{"formula": "the third transition state in the aqueous cleavage of the In-P bond of InCl2(H2O)-PH2 (a cluster model of InP) by HF", "case": "3 further explicit waters, etchant at 1 mol/L, a path on which the metal first binds the new group; at this point: In-P breaks", "xc": "ωB97M-V/SMD//B3LYP-D4", "In-P Wiberg bond order (bond to the leaving group)": 0.07, "intrinsic atomic orbital (IAO) charge on the In center [e]": 1.34, "IAO charge on the leaving P [e]": 0.06}